Simulation summary

Compound, Space group, Theory, Result
MgTiAl2, P4/mmm, r²SCAN, resistivity–mean free path product along the worst axis 35.2 ×10⁻¹⁶ Ω m²
SrTe3, "P4/mmm, no. 123", r2SCAN+rVV10, resistivity–mean free path product along the worst axis 14.1 ×10⁻¹⁶ Ω m²
YMg2CuAu4, "R-3m, no. 166", r²SCAN, resistivity–mean free path product along the worst axis 18.0 ×10⁻¹⁶ Ω m²
BaCaCuSi3, "Fmmm, no. 69", r²SCAN, resistivity–mean free path product along the worst axis 114 ×10⁻¹⁶ Ω m²
La5Zn2Bi, "I4/mcm, no. 140", r²SCAN, resistivity–mean free path product along the worst axis 42.0 ×10⁻¹⁶ Ω m²; transport spin polarisation -5 %
MoFe14Ga, "Cmmm, no. 65", r²SCAN, resistivity–mean free path product along the worst axis 28.4 ×10⁻¹⁶ Ω m²; transport spin polarisation 37 %
Ba2Zn6Ga3, "P-62m, no. 189", r²SCAN, resistivity–mean free path product along the worst axis 40.6 ×10⁻¹⁶ Ω m²
Ce5YN6, "C2/m, no. 12", r²SCAN, resistivity–mean free path product along the worst axis 20.5 ×10⁻¹⁶ Ω m²; transport spin polarisation -57 %
SrY2Si6, P6/mmm, r²SCAN, resistivity–mean free path product along the worst axis 19.2 ×10⁻¹⁶ Ω m²
LaRhIr2B2, "Cmmm, no. 65", r²SCAN, resistivity–mean free path product along the worst axis 25.5 ×10⁻¹⁶ Ω m²
ErZnSn2, "P4/nmm, no. 129", r²SCAN, resistivity–mean free path product along the worst axis 22.3 ×10⁻¹⁶ Ω m²
YAu5Al2, "Immm, no. 71", r²SCAN, resistivity–mean free path product along the worst axis 20.0 ×10⁻¹⁶ Ω m²
Ti6InSi, P-6m2, r²SCAN, resistivity–mean free path product along the worst axis 37.6 ×10⁻¹⁶ Ω m²
YZr5N6, "C2/m, no. 12", r²SCAN, resistivity–mean free path product along the worst axis 10.9 ×10⁻¹⁶ Ω m²
Sc6Zn2In, "Immm, no. 71", r²SCAN, resistivity–mean free path product along the worst axis 82.3 ×10⁻¹⁶ Ω m²
Nb14WPt, Cmmm, r²SCAN, resistivity–mean free path product along the worst axis 10.6 ×10⁻¹⁶ Ω m²